r2SCAN+rVV10 run on CEuO3 (Pmmn) finished: largest atomic moment = 6.79 μB, magnetisation = 1.45 T, lead of parallel spins over the best other order = 2 meV per magnetic atom
PBE run on β-Cl3CrRb finished: largest atomic moment = 3.30 μB, magnetisation = 0.00 T, lead of parallel spins over the best other order = -55 meV per magnetic atom
r2SCAN+rVV10 run on MnNi2P2 (P-3m1) finished: largest atomic moment = 3.38 μB, magnetisation = 0.00 T, size of the spin polarisation at Fermi level = 0.0 %, lead of parallel spins over the best other order = -42 meV per magnetic atom
r²SCAN run on Ba2Mn2OSb2 (P6_3/mmc) finished: largest atomic moment = 3.69 μB, magnetisation = 0.00 T, lead of parallel spins over the best other order = -103 meV per magnetic atom
r²SCAN run on AsNaO5Tc (C2/c) finished: largest atomic moment = 1.41 μB, magnetisation = 0.00 T, lead of parallel spins over the best other order = -256 meV per magnetic atom
r²SCAN run on CeNi2Sb2 (I4/mmm) finished: largest atomic moment = 0.98 μB, magnetisation = 0.00 T, size of the spin polarisation at Fermi level = 0.0 %, lead of parallel spins over the best other order = -1 meV per magnetic atom
r²SCAN run on CrGe (P2_13) finished: largest atomic moment = 2.66 μB, magnetisation = 0.00 T, size of the spin polarisation at Fermi level = 0.0 %, lead of parallel spins over the best other order = -82 meV per magnetic atom
r2SCAN+U run on Cr5O6 (Cmmm) finished: largest atomic moment = 2.97 μB, magnetisation = 0.00 T, size of the spin polarisation at Fermi level = 0.0 %, lead of parallel spins over the best other order = -117 meV per magnetic atom